Calculated properties

formula	space group	case	functional	remark	result
Sc-doped polar orthorhombic Hf0.5Zr0.5O2 (Pca2₁) with Sc on 6.25% of cation sites and charge-compensating vacancies on 1.56% of O sites	-	(111) growth plane, -2% biaxial strain, disorder represented by a single quasi-random Hf15Zr15Sc2O63 supercell	r²SCAN	not checked against measurements	a-axis length 5.205 Å; lattice parameter b 5.013 Å; c-axis lattice constant 5.066 Å
oxygen vacancy in 2:1:2 amorphous In-Ga-Zn oxide (In:Ga:Zn cation ratio)	-	Δμ = 0 relative to ½O2, EF = CBM, sample 5 with 161 atoms	r²SCAN	a learned potential made the glass; not checked against measurements	formation energy at the most stable site in charge state 0 2.59 eV
Si(001) surface with a 2×1 surface unit cell and H termination	-	reaction Si2H6(g) + H* → SiH3* + SiH4(g) (exchange with a surface group; the molecule's Si atom gives one of its own H atoms to the leaving group, and takes the surface's) at a surface Si atom, surface supercell of 2.36 nm²	transition-state theory on rev-vdW-DF2//r²SCAN+rVV10	not checked against measurements	log10 of the reaction rate per free site in s⁻¹ from the gas at 1 Torr and 400 °C -8.6; log10 of the reaction rate per free site in s⁻¹ from the gas at 1 Torr and 600 °C -6.0; log10 of the reaction rate per free site in s⁻¹ from the gas at 1 Torr and 800 °C -4.3; log10 of the reaction rate per free site in s⁻¹ from the gas at 1 Torr and 1000 °C -3.2; log10 of the rate constant in s⁻¹ from the adsorbed state at 400 °C -0.3; log10 of the rate constant in s⁻¹ from the adsorbed state at 600 °C 2.7
Ta (tantalum)	Im-3m	grain-boundary-free, perfectly rough surfaces (p = 0), orientationally averaged	PBEsol + a Boltzmann size-effect model	not checked against measurements	resistivity of a 5 nm wide square wire at 295 K 20.1 uOhm cm; resistivity of a 10 nm wide square wire at 295 K 15.9 uOhm cm; resistivity of a 20 nm wide square wire at 295 K 13.9 uOhm cm; resistivity of a 50 nm wide square wire at 295 K 12.8 uOhm cm
bare Ru(0001)	-	C atom (in C8H10ORu; bonded to 2 H, C and Ru) of reacted RuCpEt(CO)2 (split into C8H10ORu (on Ru) and CO (on Ru)), coverage 0.99 per nm²	RPBE ΔSCF on r²SCAN+rVV10 geometries	not checked against measurements; other products may be lower	core-level C 1s binding-energy shift (relative to C bonded to 2 H, C and Ru in gaseous RuCpEt(CO)2, after adding the adsorbate-free surface's work function) -1.17 eV
near-interfacial V_O defect with one S atom added, a-HfO2 on a-InGa3Zn2O8	-	z = 0.7 Å into amorphous InGa3Zn2O8, with z = 0 at interface 1	HSE06	one site in one model	net magnetic moment (spin only) in charge state +1 1 μB; shortest interatomic distance from the S atom to a bonded neighbour, Zn, charge state +1 2.241 Å; atomic charge of S in the intrinsic atomic orbital basis, charge state +1 -0.33 e; maximum on-site spin moment from Hirshfeld partitioning, on S, charge state +1 0.58 μB
polar orthorhombic (Pca21) HfO2 with In on 3.12% of the cation sites and Ta on 3.12% of the cation sites	-	0 GPa, Hf30InTaO64 quasirandom supercell, single configuration	PBEsol	not checked against measurements	ε∞ (mean) 5.17
the gas-phase reaction CoCp(CO)2 → Co(CO)2 + Cp	-	-	ωB97M(2)//PBE0-D3(BJ)	not checked against measurements; far from the other functionals	enthalpy of reaction at 298 K 474.9 kJ/mol
O vacancy decorated with 2 H near the interface of amorphous SiO2 on amorphous InGaZnO4 (model no. 2)	-	z = 1.3 Å into amorphous InGaZnO4, with z = 0 at interface 2	r²SCAN	one site in one model; one charge is only metastable; the glass itself may hold the carrier; the same calculation in HSE06 missed its lab check	(+2/0) charge transition level above the a-InGaZnO4 VBM 2.42 eV
the gas-phase reaction Zr(NMe2)3(OEt) → Zr(NMe2)3(OH) + C2H4	-	-	ωB97M(2)//PBE0-D3(BJ)	not checked against measurements	enthalpy of reaction at 298 K 65.0 kJ/mol
Co(CO)3(NO) on an a-Al2O3 surface with an OH density of 7.2 nm⁻²	-	molecular adsorption, coverage 0.90 nm⁻²	ωB97M-V//r²SCAN+rVV10	not checked against measurements; one small patch, and a learned potential made the glass; the surface is metastable, as it has a lower form	adsorbate binding energy Eb (more negative = stronger binding) -0.69 eV
t-Hf0.5Zr0.5O2 (101) slab in vacuum (P42/nmc, 5 cation layers)	-	Miller indices referred to a 3.6 × 3.6 × 5.2 Å cell, alternating Hf and Zr planes, 2×1 supercell, clean surfaces	r²SCAN+rVV10	not checked against measurements; the k-mesh can miss a band edge	EA (bulk band edge, mean of both faces) 2.82 eV
second transition state in the aqueous cleavage of the Si-N bond of Si(NH2)2F-NHSiH3 (a cluster model of silicon nitride) by HF2⁻ with NH4⁺	-	3 further explicit waters, etchant at 1 mol/L, its parts already together, associative path; at this point: H transfer	ωB97M-V/SMD//B3LYP-D4	-	Wiberg bond index of the Si–N bond to the leaving group 0.83; q_IAO(central Si) 1.88 e; intrinsic atomic orbital (IAO) charge of the departing nitrogen -1.17 e
one Ta atom on suspended single-layer 1T-PtS2 with a closest-spaced pair of V_S, one per face	-	-	r²SCAN+rVV10	this method missed its lab check; may not be converged; the empty opening is metastable	relative energy of the permeation transition state (reference: isolated atom) -6.87 eV; energy relative to bulk Ta at the transition state for passing through 1.44 eV
gas-phase EI fragmentation pathway ZrOCl + e⁻ → ZrCl + O⁺ + 2e⁻	-	-	CCSD(T)//ωB97X-D3(BJ)	not checked against measurements; a large triples correction; a ground state's spin is unsure	thermodynamic energy threshold E_thr at 0 K 21.59 eV
the gas-phase reaction BHF2 → BF + HF	-	-	ωB97M-V//PBE0-D3(BJ)	this method missed its lab check on main-group barriers	ΔH‡ at 298 K for one step 416.1 kJ/mol